When SrLaAuSi3 (111) (No. 69) is calculated with DFT (r2SCAN), the surface energy is 0.90 J/m2. When PrGa2Al2 (110) (No. 139) is calculated with DFT (r2SCAN), the work function is 3.90 eV.